Simulation summary

## gas-phase reaction SnMe3(NiPr2) → SnMe3(NHiPr) + propene
ωB97M(2)//PBE0-D3(BJ) results
remark: not checked against measurements
ΔrH(298 K): 64.3 kJ mol⁻¹

## SiHCH3(a) → SiCH3(a) + H(a) on the Ru(0001) facet
harmonic transition-state theory on r2SCAN+rVV10//rev-vdW-DF2 results
remark: the same calculation in rev-vdW-DF2 missed its lab check on barriers; a bond is so stretched that an adsorbate may be little more than its pieces
base-10 logarithm of the forward reaction rate constant in s⁻¹ at 200 °C: 11.8
base-10 logarithm of the forward reaction rate constant in s⁻¹ at 300 °C: 12.1
base-10 logarithm of the forward reaction rate constant in s⁻¹ at 400 °C: 12.3

## reaction CH3CH2CHC* → CH3CHCHC* + H* on Ru/Si-terminated CsCl-type RuSi(110)
rev-vdW-DF2 results
d_TS(C-H), breaking bond: 1.85 Å
abs(ν_imag) at the TS, rigid slab: 22 1/cm
net Bader charge of the adsorbate at the transition state: -1.21 e
change in forward activation energy on including zero-point energy: -0.12 eV

## interstitial F at the Σ9 (221)[1-10] symmetric tilt grain boundary in fluorite CoSi2, one solute atom per 1.27 nm²
r²SCAN results
remark: not checked against measurements
solute-induced change in the work of separation per solute atom in the Rice-Wang model, lowest-energy site on either fracture surface (negative = embrittling): -2.92 eV
change in work of separation per unit area (solute at its most stable site on either fracture surface): -0.37 J m⁻²
energy to transfer the solute from an interstitial site in bulk CoSi2 to its most stable site on either fracture surface: -4.49 eV

## gaseous MnCp2, name: bis(cyclopentadienyl)manganese
ωB97M-V//ωB97X-D3(BJ) results
remark: a ground state's spin is unsure
electronic energy of the sextet relative to the doublet: 0.01 eV

## B1-TaN(111)/fcc-Cu(111) interface with N-terminated TaN, listed from the bottom up, matched at 9:13 surface cells, strained by up to 1.2%, each crystal's close-packed rows turned from the last one's by 14°
r2SCAN + Landauer transport results
remark: this method missed its lab check on sharp joins of pure metals; an idealized interface
RA: 2.51 fΩ m²
average reflected fraction of electrons incident from the lower TaN crystal: 81.8 %
⟨R⟩ for electrons impinging from the top Cu lead: 72.3 %
Landauer conductance divided by cross-sectional area: 0.3075 ×10¹⁵ S/m²

## Al (space group Fm-3m, cubic), off-center S_Al defect, 108-site supercell
r²SCAN results
intermediate principal component of the force-dipole tensor: 4.2 eV
largest principal component of the elastic dipole tensor P: 4.3 eV

## fragmentation of an isolated MoF4(NH2) molecule into MoF4⁻ and NH2 upon electron attachment
r2SCAN-D4//ωB97X-D3(BJ) results
remark: not checked against measurements
E_th (thermochemical, 0 K): 0.92 eV